Calculated properties

According to HSE06-D3(BJ)//r²SCAN+rVV10 with a ωB97M-V cluster correction, the etch step (*Ge)2(*GeH)Ge(OH) + HCl(g) → (*Ge)2(*GeH)GeCl + H2O(g) (HCl replacing OH) on Ge(100)-(2×1), with one OH and one H on each dimer, and every OH on the same side of the row (at the Ge that starts bonded to O at 1.80, Ge at 2.44, Ge at 2.45 and Ge at 2.52 Å, whose 1.80 Å bond breaks, 1.28 nm² cell) (remark: r2SCAN+rVV10 missed its lab check on barriers; a higher saddle may lie on the way; the saddle covers only a later part of the step) has an activation barrier (from the start of the path) of 0.11 eV, a transition-state energy (relative to the separated reactants) of -0.50 eV and an overall barrier (largest rise from any state to a later one, desorption included) of 0.58 eV.

At the harmonic transition-state theory on RPBE//rev-vdW-DF2 level, the dissociation step *Mo(C$_{2}$H$_{5}$)Cl$_{3}$ → *MoCl$_{3}$ + *C$_{2}$H$_{5}$ on the (110) facet of Mo (remark: a bond is so stretched that an adsorbate may be little more than its pieces; only an estimate, as no saddle converged) shows a log10 of the forward rate constant in s⁻¹ (200 °C) of 9.9, a log10 of the forward rate constant in s⁻¹ (300 °C) of 10.4 and a log10 of the forward rate constant in s⁻¹ (400 °C) of 10.8.

According to transition-state theory on r²SCAN+rVV10, the reaction O-H* + MoOF4 → O-MoOF3* + HF at a full inhibitor layer of acetic acid (bound by AcOH + OH* → C2H3O2* + H2O; 5.4 per nm²), less one molecule per cell, on non-crystalline Al$_{2}$O$_{3}$ with 7.2 surface OH groups per square nanometer (surface cell area 1.11 nm², p = 10 Pa) (remark: not checked against measurements; one patch of a glass that a learned potential made; the reference layer relaxed to a lower form; the slab has a lower form; with estimated vibrations) has a log10 of the net rate per site in s⁻¹, ignoring competing reactions (250 °C) of -5.5, a log10 of the net rate per site in s⁻¹, ignoring competing reactions (400 °C) of -4.5 and a log10 of the net rate per site in s⁻¹, ignoring competing reactions (550 °C) of -3.8.

According to PBEsol ΔSCF on r²SCAN+rVV10 geometries, a C atom (bonded to 3 H and N; C-N 1.44 Å; one of 2 alike) of intact adsorbed Ti(NMe2)4 on bare (110) face of RuAl (surface concentration Γ = 1.00 nm⁻²) (remark: not checked against measurements) has a core-level C 1s binding-energy shift (relative to C bonded to 3 H and N in gaseous Ti(NMe2)4, after adding the adsorbate-free surface's work function) of -0.55 eV.

According to r²SCAN-D4//ωB97X-D3(BJ), the dissociative ionization channel e⁻ + GeH$_{2}$(CO)(g) → GeH$_{2}$⁺(g, loosely bound fragments) + CO(g) + 2 e⁻ (remark: not checked against measurements) has a thermochemical threshold energy at 0 K of 9.95 eV.

At the DD-r²SCAN level, an interstitial Ir atom in monoclinic HfO$_{2}$ (P2$_{1}$/c, #14) (overall spin moment 1 μB when the defect charge is 0, 0 μB when it is -1, metastable arrangement when it is -1) (remark: one charge is never the lowest (negative U); such values missed their lab check) shows a relaxation energy (charge 0, from the geometry of charge -1) of 1.38 eV, a Huang Rhys factor (charge 0, from the geometry of charge -1) of 46, an effective phonon energy (charge 0, along the 0/-1 configuration coordinate) of 25 meV, a relaxation energy (charge -1, from the geometry of charge 0) of 1.43 eV, a Huang Rhys factor (charge -1, from the geometry of charge 0) of 45 and an effective phonon energy (charge -1, along the 0/-1 configuration coordinate) of 27 meV.

At the DD-PBE0 level, N on O's site in amorphous In-Ga-Zn oxide (In:Ga:Zn = 1:3:2) (at an O site originally bonded to Ga at 1.84 Å, Ga at 1.85 Å, Zn at 1.99 Å) (remark: a learned potential made the glass; not checked against measurements, and a related check on crystals missed; a single hole may be bound too weakly; one site in one model) shows an effective correlation energy U of 0.34 eV.

At the a mean-field microkinetic model on RPBE//rev-vdW-DF2 (worse than guessing on published processes) level, a three-step thermal ALD process for CoAl on the Al/Co-terminated (110) surface of CoAl with Co(Me-amd)2, Al(CH$_{3}$)$_{3}$ and H$_{2}$ dosed in that order (doses: 10 Pa for 2 s then 100 Pa for 10 s then 100 Pa for 10 s, with 5 s purges, Me-amd: N,N'-dimethylacetamidinate) (remark: this model missed its lab check; the model has no sink for the precursor's carbon, so any that stays limits growth; no growth of CoAl, with solid AlN favoured; that may be false, as this functional puts deposition too far uphill; not yet steady) shows a net Al growth per cycle (100 °C) of 0.00 atoms/nm² and a net Co growth per cycle (100 °C) of 0.027 atoms/nm².

According to RPBE//rev-vdW-DF2, the reaction SiF2I2* → SiF2I* + I* on Si-terminated C54-TiSi2(111) (remark: not checked against measurements) has a reaction energy (each species adsorbed separately) of -0.81 eV.

According to RPBE, gold cluster (n = 4) on a bare WC(0001) substrate with an tungsten-terminated surface (unreacted with the surface) (remark: the same calculation in r2SCAN+rVV10 missed its lab check; a larger cell may hold a lower, longer shape) has an energy of the heaped or upright form less the flat-lying form of 0.27 eV.

At the PBEsol level, wurtzite AlN alloyed with Sr and Zr at 4.17% and 4.17% of the cation sites, respectively (fully relaxed, single Al$_{44}$Sr$_{2}$Zr$_{2}$N$_{48}$ SQS, single domain) (remark: not checked against measurements) shows a piezoelectric constant e33 of 1.77 C/m², a piezoelectric constant e31 of -0.62 C/m², a piezoelectric constant e15 of -0.38 C/m² and a piezoelectric constant e31,f of a clamped film of -1.28 C/m².

According to r²SCAN+rVV10//rev-vdW-DF2, SiI$_{2}$N(C(CH$_{3}$)(NCH$_{3}$))(CH$_{3}$) adsorbed on Si-terminated NiSi$_{2}$(111) (remark: the same calculation in rev-vdW-DF2 missed its lab check) has a formation energy (against CH4(g), NH3(g), SiH4(g), HI(g) and H2(g)) of 1.40 eV.

At the r2SCAN level, a complex of an interstitial O atom and a C-on-Si antisite in 4H-SiC (P6$_{3}$mc, #186) (charge-state-specific ground-state geometry) (remark: not checked against measurements) shows a lowest principal value of the elastic dipole (positive if it expands the crystal) (charge 0) of -12.1 eV, a middle principal value of the elastic dipole (positive if it expands the crystal) (charge 0) of -6.1 eV and a highest principal value of the elastic dipole (positive if it expands the crystal) (charge 0) of 15.8 eV.

At the DD-RSH-CAM level, a C-on-Al substitution in alpha-AlF$_{3}$ (R$\bar{3}$c, #167) (remark: the host's gap may be too wide; this method missed its lab check) shows a transition level above valence band (-1/-2) of 11.77 eV, a transition level below conduction band (-1/-2) of 3.75 eV, a transition level above valence band (-2/-3) of 12.56 eV and a transition level below conduction band (-2/-3) of 2.95 eV.

At the r2SCAN level, an O atom (bonded to 4 Ga; 3.74 Å from the defect) at an O vacancy holding two H (charge +2; as one H on metal and a hydroxyl; the missing O was bonded to 3 Ga; nearest metals Ga at 1.8 Å, Ga at 1.8 Å, Ga at 2.6 Å, Ga at 3.1 Å and Ga at 3.5 Å) in non-crystalline Ga$_{2}$O$_{3}$ (remark: such values missed their lab check; a learned potential made the glass; the sign means little, as η is near 1) shows a quadrupole coupling C_Q of ¹⁷O of 2.79 MHz and a field-gradient asymmetry η of 0.94.

At the r2SCAN level, a Ga atom (bonded to 5 O; 3.89 Å from the defect) at an O vacancy holding one H (charge -1; as H on metal; the missing O was bonded to 1 In and 3 Zn; nearest metals Ga at 1.5 Å, In at 1.8 Å, Zn at 2.5 Å, Zn at 2.6 Å and Zn at 3.3 Å) in amorphous indium gallium zinc oxide with an atomic ratio of In:Ga:Zn = 1:1:4 (remark: such values missed their lab check; a learned potential made the glass; metals trap two of the electrons, and in HSE06 such forms are almost never as stable as charge +1) shows a quadrupole coupling C_Q of ⁷¹Ga of -15.6 MHz and a field-gradient asymmetry η of 0.24.

According to r²SCAN-D4//ωB97X-D3(BJ), the gas-phase ion-pair dissociation e⁻ + IrOCl₂ → IrCl₂⁺ + O⁻ + e⁻ (remark: not checked against measurements) has a thermochemical threshold energy at 0 K of 12.88 eV.

According to HSE06 on r²SCAN geometries, an O atom (bonded to 3 In; 3.87 Å from the defect) at interstitial H (charge -1; as H on metal; nearest metals Ga at 1.6 Å, Zn at 2.4 Å, In at 2.7 Å, In at 3.3 Å and In at 3.3 Å) in amorphous In-Ga-Zn oxide (In:Ga:Zn = 2:1:1) (remark: such values missed their lab check; a learned potential made the glass; usually not the lowest form at this charge) has a quadrupole coupling C_Q of ¹⁷O of 6.05 MHz.

According to B3LYP-D4/C-PCM with 12 explicit outer waters, [ScF(OH)(H$_{2}$O)$_{4}$]⁺(aq) (oct., spin mult. 1) has a mean bond length from Sc to F of 1.963 Å, a mean bond length from Sc to hydroxide of 1.988 Å, a mean bond length from Sc to water of 2.197 Å, a number of hydrogen bonds donated to the outer waters of 9 and a number of hydrogen bonds accepted from the outer waters of 3.

At the LDA level, perovskite-phase SrTiO$_{3}$ with Zr occupying 1 of the Ti sites in 4 formula units (film orientation: (001), biaxial strain: -1%, SG: P1, axes: pseudocubic, a ≤ b) (remark: not checked against measurements; for one orientation of the dopants; the cell is polar, so this may be a frozen ferroelectric's response; omits the quantum motion that keeps real SrTiO3 non-polar; includes local shifts around the defects) shows an ionic polarization from formal charges of 9.0 μC/cm².

At the r2SCAN level, an In atom (with a share of the trapped electrons; neighbours O at 2.13, 2.13, 2.15 and 2.34 Å; nearest metal In at 2.92 Å; 5.3 Å from the defect) at interstitial H (charge -1; as a hydroxyl; nearest metals Zn at 2.4 Å, Ga at 2.6 Å, In at 2.6 Å, In at 2.9 Å and Zn at 3.2 Å) in amorphous InGaZnO4 (remark: a learned potential made the glass; it may ionize in a larger cell; metals trap two of the electrons, and in HSE06 such forms are almost never as stable as charge +1; includes a lasting rearrangement of the glass) shows a gain of s electrons in the atom's sphere (relative to the same atom without the defect) of 0.07.

At the scalar-relativistic r²SCAN level, a free pair of neutral cadmium and gold atoms (lowest-energy state found, ratio of the interatomic potential to the unscreened nuclear repulsion) (remark: not checked against measurements) shows a screening function (0.9 Å apart) of 0.00798, a screening function (1 Å apart) of 0.00565, a screening function (1.1 Å apart) of 0.00402, a screening function (1.2 Å apart) of 0.00287, a screening function (1.3 Å apart) of 0.00204 and a screening function (1.4 Å apart) of 0.00144.

According to r²SCAN+rVV10, polar orthorhombic (Pca21) HfO$_{2}$ with La on 6.25% of the cation sites and Ta on 6.25% of the cation sites (no applied stress, Hf$_{28}$La$_{2}$Ta$_{2}$O$_{64}$ quasirandom supercell (one configuration), homogeneous reversal via polar-spacer layer interchange) (remark: not checked against measurements; another path to the same state is lower) has a switching barrier of 68.0 meV per formula unit.

According to PBEsol (partly with r²SCAN force constants) + T-matrix and Boltzmann transport, Er on a lattice site in diamond cubic Si (Fd$\bar{3}$m, #227) (Er relaxes away from the ideal site, net defect charge -1, phonon scattering by carriers not included) (remark: the same calculation in r2SCAN missed its lab check on dopants that give free carriers; from a small supercell, whose images affect the defect strongly; rough, as it relaxed to another structure than r2SCAN's; that move may be an artifact of one k-point; rough, as its distortion may be an artifact of one k-point) has a threshold defect concentration (lowering the lattice thermal conductivity at 300 K by 10%) of 9.5e+17 cm⁻³ and a threshold defect concentration (lowering the lattice thermal conductivity at 300 K by 50%) of 1.7e+19 cm⁻³.

According to r2SCAN, an O atom (bonded to 2 In, 1 Ga and 1 Zn; 2.67 Å from the defect) at an O vacancy holding two H (charge +2; as one H on metal and a hydroxyl; the missing O was bonded to 2 In, 1 Ga and 1 Zn; nearest metals In at 1.6 Å, Ga at 2.4 Å, In at 2.5 Å, Zn at 2.8 Å and In at 3.7 Å) in amorphous indium gallium zinc oxide with an atomic ratio of In:Ga:Zn = 4:1:1 (remark: not checked against measurements; a learned potential made the glass; without the cell's charged background, about 0.2 eV higher per unit of positive charge; with the core hole its sign may differ) has an initial-state O 1s binding-energy shift (relative to its element's mean in the defect-free film) of 0.58 eV and an initial-state O 1s binding-energy shift (relative to the same atom without the defect) of 0.02 eV.

At the r2SCAN level, polar orthorhombic Hf$_{0.5}$Zr$_{0.5}$O$_{2}$ (space group 29) with cation-site Tb at 12.5% and compensating O vacancies on 3.12% of the O sublattice (zero stress, one Hf$_{14}$Zr$_{14}$Tb$_{4}$O$_{62}$ special quasirandom structure (SQS)) (remark: not checked against measurements; 4f levels left out) shows a calculated band gap (counting any defect levels) of 4.20 eV.

According to rev-vdW-DF2, SiH$_{2}$Br$_{2}$ adsorbed on the Si-terminated NbSi$_{2}$(10$\bar{1}$2) surface (remark: some starts fell apart, so it may be short-lived) has a shortest bond from adsorbate Si to surface Nb of 2.63 Å, a shortest bond from adsorbate Si to surface Si of 2.66 Å, a shortest bond from adsorbate H to surface Nb of 1.90 Å, a longest Br-Si bond length within the adsorbate of 2.31 Å and a longest Si-H bond length within the adsorbate of 1.73 Å.

At the PBEsol on rescaled r²SCAN geometries level, a freestanding [111]-oriented nanowire, 1.47 nm in diameter, of cubic Au (Fm$\bar{3}$m, #225) (69 atoms per unit cell) (remark: not checked against measurements) shows an excess energy over the bulk crystal (0 K) of 0.365 eV/atom and an excess energy per nominal surface area (0 K) of 1.25 J/m².

According to harmonic transition-state theory on optB88-vdW//rev-vdW-DF2, the reaction cyclo[C(CCH2)CCHCHCH]* → cyclo[C(C)CCHCHCH]* + CH2* on Ni/Si-terminated NiSi(111) (remark: the same calculation in rev-vdW-DF2 missed its lab check on barriers; the surface itself rearranges; the barrier may be too low, as DFT didn't follow the whole path) has a log10 of the backward rate constant in s⁻¹ (300 °C, per site at unit coverages) of 1.9.

According to r²SCAN with semicore states, an O atom (bonded to 2 Ga and 1 Zn at 1.81 to 1.99 Å) (the highest in coupling of 3 such) in amorphous Ga-Zn-O with Ga:Zn = 2:1 (defect-free quenched configuration #1) (remark: such values missed their lab check; a learned potential made the glass) has a quadrupole coupling C_Q of ¹⁷O of 5.52 MHz.

At the harmonic transition-state theory on optB88-vdW//rev-vdW-DF2 level, the reaction cyclo[C(CH2)CCHCHCH]* → cyclo[C(CH)CCHCHCH]* + H* on Pt(111) (remark: the same calculation in rev-vdW-DF2 missed its lab check on barriers) shows a log10 of the forward rate constant in s⁻¹ (200 °C) of 4.4, a log10 of the forward rate constant in s⁻¹ (300 °C) of 6.1, a log10 of the forward rate constant in s⁻¹ (400 °C) of 7.2 and a log10 of the backward rate constant in s⁻¹ (300 °C, per site at unit coverages) of 6.9.

According to ωB97M-V/SMD//B3LYP-D4, Si-Si scission by OH⁻(aq) (Si model cluster: Si(SiH$_{3}$)$_{2}$(OH)-SiH$_{3}$) (microsolvated by 3 extra waters, 1 mol/L etchant, associative route) (remark: this method missed its lab check) has an electronic energy of the product complex relative to the separated reactants of -156.3 kJ/mol.